Simulation summary

neutral loss of OH on electron ionization of gaseous MoO(OH) (products: MoO⁺ + OH + 2 e⁻) | ωB97M-V//ωB97X-D3(BJ) (remark: not checked against measurements; a ground state's spin is unsure) | thermochemical threshold at 0 K: 12.49 eV
gas-phase ion-pair formation e⁻ + MgEt(NH2) → MgEt⁺ + NH2⁻ + e⁻ | B2GP-PLYP-D3(BJ)//ωB97X-D3(BJ) (remark: not checked against measurements) | thermochemical threshold at 0 K: 9.28 eV
dissociative electron capture by WO2(OH)2 in the gas phase giving WO2(OH) + OH⁻ | r2SCAN-D4//ωB97X-D3(BJ) (remark: not checked against measurements) | thermochemical threshold at 0 K: 3.53 eV
gas-phase dissociative ionization e⁻ + Cu(nacnac)(PH3) → Cu(nacnac) + PH3⁺ + 2 e⁻, nacnac: N,N'-dimethyl-2,4-pentanediiminato | r2SCAN-D4//ωB97X-D3(BJ) (remark: not checked against measurements) | thermochemical threshold at 0 K: 11.01 eV
neutral loss of SiH3 on electron ionization of gaseous Mg(SiH3)Cl (products: MgCl⁺ + SiH3 + 2 e⁻) | PBE0-D3(BJ)//ωB97X-D3(BJ) (remark: not checked against measurements) | thermochemical threshold at 0 K: 10.27 eV
reaction ZnFI(g) + e⁻ → ZnF⁺(g) + I(g) + 2e⁻ | PBE0-D3(BJ)//ωB97X-D3(BJ) (remark: not checked against measurements) | thermochemical threshold at 0 K: 12.73 eV
gas-phase dissociative ionization e⁻ + GeH2(SMe2) → GeH(SMe2) + H⁺ + 2 e⁻ | r2SCAN-D4//ωB97X-D3(BJ) (remark: not checked against measurements) | thermochemical threshold at 0 K: 16.49 eV
gas-phase ion-pair dissociation e⁻ + RhCl2(NH2) → RhCl(NH2)⁺ + Cl⁻ + e⁻ | CCSD(T)//ωB97X-D3(BJ) (remark: not checked against measurements; some of this molecule's thresholds have a large triples correction; a ground state's spin is unsure) | thermochemical threshold at 0 K: 8.12 eV
electron-induced dipolar dissociation of gaseous BOBr into BO⁻ and Br⁺ | B2GP-PLYP-D3(BJ)//ωB97X-D3(BJ) (remark: not checked against measurements) | thermochemical threshold at 0 K: 13.57 eV
gas-phase ion-pair dissociation e⁻ + BFCl2 → BFCl⁺ + Cl⁻ + e⁻ | CCSD(T)//ωB97X-D3(BJ) (remark: not checked against measurements) | thermochemical threshold at 0 K: 9.47 eV
gas-phase ion-pair dissociation e⁻ + MnH(CO)3 → Mn(CO)3⁺ + H⁻ + e⁻ | CCSD(T)//ωB97X-D3(BJ) (remark: not checked against measurements; some of this molecule's thresholds have a large triples correction; a ground state's spin is unsure; spin-contaminated) | thermochemical threshold at 0 K: 8.42 eV
Cl atom elimination from MoCl3Br2 upon gas-phase electron capture to leave the MoCl2Br2⁻ anion | PBE0-D3(BJ)//ωB97X-D3(BJ) (remark: not checked against measurements) | thermochemical threshold at 0 K: -0.91 eV
Cl atom elimination from HfHCl3 upon gas-phase electron capture to leave the HfHCl2⁻ anion | CCSD(T)//ωB97X-D3(BJ) (remark: not checked against measurements) | thermochemical threshold at 0 K: 4.19 eV
reaction IrH2F2(g) + e⁻ → IrH2F⁺(g) + F(g) + 2e⁻ | CCSD(T)//ωB97X-D3(BJ) (remark: not checked against measurements) | thermochemical threshold at 0 K: 13.65 eV
gas-phase dissociative ionization e⁻ + MoCl3(NEt2) → MoCl3 + NEt2⁺ (rearranged) + 2 e⁻ | ωB97M-V//ωB97X-D3(BJ) (remark: not checked against measurements) | thermochemical threshold at 0 K: 7.92 eV
reaction WO2Cl2(g) + e⁻ → WOCl2⁺(g) + O(g) + 2e⁻ | B2GP-PLYP-D3(BJ)//ωB97X-D3(BJ) (remark: not checked against measurements) | thermochemical threshold at 0 K: 15.88 eV
process CH2CHO(g) + e⁻ → C2H3(g) + O⁺(g) + 2e⁻, parent molecule: vinoxy radical | CCSD(T)//ωB97X-D3(BJ) (remark: not checked against measurements) | thermochemical threshold at 0 K: 18.87 eV
the gas-phase dissociative electron attachment e⁻ + TeO2Br → TeO2 + Br⁻ | ωB97M-V//ωB97X-D3(BJ) (remark: not checked against measurements) | thermochemical threshold at 0 K: -2.55 eV
electron-attachment-induced NH3 loss from gas-phase SiCl3(NH3) giving SiCl3⁻ | r2SCAN-D4//ωB97X-D3(BJ) (remark: not checked against measurements) | thermochemical threshold at 0 K: -2.34 eV
gas-phase dissociative ionization e⁻ + Sc(vinyl)Cl2 → Sc(vinyl)Cl + Cl⁺ + 2 e⁻ | r2SCAN-D4//ωB97X-D3(BJ) (remark: not checked against measurements) | thermochemical threshold at 0 K: 18.36 eV
gas-phase reaction e + Ga(CF3)3 → CF3⁺ + Ga(CF3)2 + 2e | r2SCAN-D4//ωB97X-D3(BJ) (remark: not checked against measurements) | thermochemical threshold at 0 K: 11.82 eV
reaction CH3Br(g) + e⁻ → CH2Br⁺(g) + H(g) + 2e⁻ | CCSD(T)//ωB97X-D3(BJ) | thermochemical threshold at 0 K: 12.82 eV
gas-phase dissociative ionization e⁻ + BEt2 → BEt + C2H5⁺ + 2 e⁻ | r2SCAN-D4//ωB97X-D3(BJ) (remark: not checked against measurements) | thermochemical threshold at 0 K: 11.57 eV
gas-phase ion-pair formation e⁻ + InBr3(PMe3) → InBr3⁻ + PMe3⁺ + e⁻ | PBE0-D3(BJ)//ωB97X-D3(BJ) (remark: not checked against measurements) | thermochemical threshold at 0 K: 6.66 eV
Cl atom elimination from AsCl2Br upon gas-phase electron capture to leave the AsClBr⁻ anion | B2GP-PLYP-D3(BJ)//ωB97X-D3(BJ) (remark: not checked against measurements; a ground state's spin is unsure) | thermochemical threshold at 0 K: 1.30 eV
gas-phase dissociative ionization e⁻ + Rh(C5Me5)(CO)2 → Rh(C5Me5)(CO) + CO⁺ + 2 e⁻ | PBE0-D3(BJ)//ωB97X-D3(BJ) (remark: not checked against measurements; a ground state's spin is unsure) | thermochemical threshold at 0 K: 16.40 eV
gas-phase ion-pair dissociation e⁻ + SiOF → SiO⁺ + F⁻ + e⁻ | PBE0-D3(BJ)//ωB97X-D3(BJ) (remark: not checked against measurements) | thermochemical threshold at 0 K: 11.85 eV
the gas-phase dissociative electron attachment e⁻ + SiCl2(NMe3) → SiCl(NMe3)⁻ (as loosely held pieces) + Cl | ωB97M-V//ωB97X-D3(BJ) (remark: not checked against measurements) | thermochemical threshold at 0 K: 4.39 eV
gas-phase reaction e + CoH(CO)4 → CO⁺ + CoH(CO)3 + 2e | ωB97M-V//ωB97X-D3(BJ) (remark: not checked against measurements) | thermochemical threshold at 0 K: 15.56 eV
process ClF5(g) + e⁻ → ClF4(g) + F⁺(g) + 2e⁻ | B2GP-PLYP-D3(BJ)//ωB97X-D3(BJ) (remark: not checked against measurements) | thermochemical threshold at 0 K: 18.98 eV
gas-phase reaction e + IrH(CO) → CO⁺ + IrH + 2e | CCSD(T)//ωB97X-D3(BJ) (remark: not checked against measurements; includes a large, rough spin-orbit shift) | thermochemical threshold at 0 K: 16.45 eV
dissociative electron capture by Ir(NH2)2 in the gas phase giving Ir(NH2) + NH2⁻ | r2SCAN-D4//ωB97X-D3(BJ) (remark: not checked against measurements) | thermochemical threshold at 0 K: 3.14 eV